We ran DFT-r2SCAN on Sc2ZnSb4 [P-4m2] (+0.8% biaxial strain in the (001) plane) (remark: doubtful) and found that its total energy per atom referenced to zero strain is 1.264 meV per atom. We ran EAM (force field) on Co4AgNiAl2 [Cmmm] and found that its atomic volume is 13.4 Å^3/atom.